Calculated properties

crystal, symmetry, system, method, result
Fe4SbAs, P4mm, "neutral Sb-on-As antisite, 24-atom cell, from the pure elements", DFT (PBEsol), formation enthalpy 0.43 eV
Bi2O2ClBr, P21/m, "sheet, 1 layer", PBE+D3(BJ), average nearest-neighbor distance 2.594 Å; z_max − z_min of the atomic positions 5.790 Å; lattice constant a 3.891 Å; lattice parameter b 7.775 Å